First-principles data

Q: What does PET-OMat-S (machine-learned potential) give for Au8In (space group I4/mmm, #139)?
A: The bulk elastic modulus is 124 GPa.

Task: estimate the PBEsol+U result for Zn3SnSi2O8 (space group C2/m).
Answer: me* 2.14 mₑ

Task: estimate the LDA result for Pd.
Answer: DOS near EF (about ±0.2 eV) 2.207 states/eV per atom and mean carrier speed at the Fermi energy 3.006 10⁵ m/s

Q: What does PBEsol give for CdIrLi2 (space group I4/mmm, #139)?
A: The cell volume per atom is 14.5 Å³/atom.

Task: estimate the PET-OMat-S (machine-learned potential) result for CoCu6Al (space group P4/mmm, #123).
Answer: cell volume per atom 11.9 Å³/atom

Task: estimate the PBEsol+D3(BJ) result for XeF4 (space group I4/m) (at 4 GPa) (remark: without LO-TO splitting).
Answer: highest phonon wavenumber at q = 0 (without LO–TO splitting) 531 cm-1

Task: estimate the r2SCAN result for Mg2CdZnTe4 (space group I-42m, #121) (under biaxial strain of -2% in the (001) plane).
Answer: reciprocal of the direction-averaged inverse hole effective mass 0.352 mₑ, strain-induced change in total energy 4.053 meV atom⁻¹ and average in-plane stress (tensile positive) -0.964 GPa

Q: What does r2SCAN give for Hg3BeSTe3 (space group R3m)?
A: The elastic stiffness c44 is 13.25 GPa, the polycrystalline Poisson's ratio ν (Hill average) is 0.352, the vL (polycrystal) is 3.065 km/s, the polycrystalline shear wave velocity is 1.463 km/s and the θD from the mean sound velocity is 158.0 K.

Task: estimate the SevenNet-l3i5 (machine-learned potential) result for BaSrCa2As2O (space group I4mm, #107).
Answer: cell volume per atom 26.2 Å³/atom

Task: estimate the PBEsol result for Ba2TlPCl2 (space group P-6m2, #187) (uniaxially strained by -1.5% along [1-100]).
Answer: cell volume per atom 33.3 Å³/atom

Task: estimate the PBEsol+SOC result for MnFe5Al6 (space group P4/mmm) (+2.25% shear strain between [110] and [001]).
Answer: DOS near EF (about ±0.4 eV) 1.098 states/eV per atom, maximum spin magnetic moment on a single atom 2.152 μB and maximum absolute m_orb over all atomic sites 0.045 μB

Q: What does EV93 give for RbK2Ag3C6 (space group C2/m, #12) (remark: doubtful)?
A: The reciprocal of the direction-averaged inverse hole effective mass is 1.656 mₑ.

Task: estimate the PET-OMat-S (machine-learned potential) result for CaRuN3 (space group Cmcm).
Answer: bulk elastic modulus 98 GPa

Task: estimate the r2SCAN result for RuPtCuAl3 (space group Cmmm, #65).
Answer: DOS near EF (about ±0.4 eV) 0.291 states/eV per atom

Task: estimate the PBEsol result for HP-clinoenstatite MgSiO3 (under biaxial strain of +2% in the (100) plane).
Answer: me* 0.40 mₑ

Task: estimate the HSE06 result for Sn4AtI7 (space group Cm, #8) (constrained to the Pb4AtI7 lattice).
Answer: calculated minimum vertical band gap 2.325 eV

Task: estimate the OFR2 result for CdTiSeO6 (space group P-31c, #163).
Answer: calculated energy gap 1.77 eV

Task: estimate the r2SCAN result for ScAg2O4 (space group I4_1/a, #88) (uniaxially strained by -0.75% along [001]).
Answer: average transverse strain 0.230 %

Task: estimate the mBEEF result for Ag2InGaGeO6 (space group C2, #5).
Answer: calculated energy gap 1.14 eV

Task: estimate the PBEsol result for CsBrCl6 (space group C2/m).
Answer: calculated energy gap 1.60 eV

Q: What does PBEsol give for MgCd (space group P4/mmm, #123)?
A: The bulk elastic modulus is 50 GPa.

Task: estimate the HSE06 result for Pd6AlBi (space group Amm2, #38).
Answer: calculated energy gap 0.00 eV

Q: What does PBEsol give for Ga2In2P3As (space group I-4m2)?
A: The calculated energy gap is 0.38 eV.

Q: What does SevenNet-l3i5 (machine-learned potential) give for MgHg5Te6 (space group P3m1)?
A: The formation energy is -0.28 eV/atom.

Q: What does rVV10 give for C26H16Se2 (space group P2/c)?
A: The formation energy is -0.02 eV/atom.

Q: What does PET-OMat-S (machine-learned potential) give for Sr2Ti2Sb2OF2 (space group I4/mmm) (+2.25% biaxial strain in the (001) plane, other dimensions held) (remark: without LO-TO splitting)?
A: The highest phonon wavenumber at q = 0 (without LO–TO splitting) is 387 cm-1.

Task: estimate the HSE06 result for Sc2S3 (space group Fddd, #70) (uniaxially strained by +0.8% along [001]).
Answer: cell volume per atom 21.4 Å³/atom

Task: estimate the rSCAN result for MgHgTe2 (space group Pmn2_1, #31) (uniaxially strained by +0.75% along [010]).
Answer: cell volume per atom 34.8 Å³/atom

Q: What does r2SCAN give for Ba2Pd3As3 (space group Immm)?
A: The cell volume per atom is 22.8 Å³/atom.

Task: estimate the HSE06 result for HfZr2Ni4Ge4 (space group Immm, #71) (uniaxially strained by +0.5% along [100]).
Answer: calculated energy gap 0.00 eV

Q: What does PBEsol give for ScGa2AlN4 (space group Pm, #6)?
A: The cell volume per atom is 11.8 Å³/atom.

Task: estimate the r2SCAN result for Ba4TiSn2RuO12 (space group R-3m, #166).
Answer: total magnetic moment per atom 0.10 μB per atom